Crystal; Case; Theory; Remark; Cation layer 1–2 spacing change vs. bulk (layer 1 at the positive polar face) [%]; Cation layer 2–3 spacing change vs. bulk (layer 1 at the positive polar face) [%]; Cation layer 3–4 spacing change vs. bulk (layer 1 at the positive polar face) [%]; Cation layer 4–5 spacing change vs. bulk (layer 1 at the positive polar face) [%]; Cation layer 5–6 spacing change vs. bulk (layer 1 at the positive polar face) [%]; Cation layer 6–7 spacing change vs. bulk (layer 1 at the positive polar face) [%]
a free-standing (101) film of 8 cation layers cut from polar orthorhombic (Pca21) ZrO2; polar axis c, with 3 × (O replaced by 2 F) on each face per 37 Å² cell; r2SCAN+rVV10; "not checked against measurements; it may have no barrier to the lower form; only metastable"; -4.7; 14.9; -3.5; 1.1; 4.8; 4.0